r²SCAN run on platinum sulfide PtS2, freestanding sheet finished: electron affinity = 4.60 eV
GGA-PBE run on tungsten molybdenum sulfide W2MoS6, freestanding sheet, +2.4% uniaxial strain in its plane, at right angles to a shortest lattice vector, other dimensions held finished: electron affinity = 4.13 eV
GGA-PBE run on GeSnSe4, freestanding sheet, on the lattice of HfSnSe4 finished: electron affinity = 5.38 eV
r²SCAN+D3(BJ) run on SnSSe, freestanding sheet (remark: doubtful) finished: electron affinity = 5.04 eV